{"formula": "SnHg3Se4", "sg": "I4/mmm", "xc": "DFT-r2SCAN", "E_f [eV/atom]": -0.21}
{"formula": "Cl8 Sn1 Sr2", "sg": "C2/m", "xc": "PET-MAD-S 1.6+D3(BJ) (machine-learned potential)", "E_f [eV/atom]": -2.10}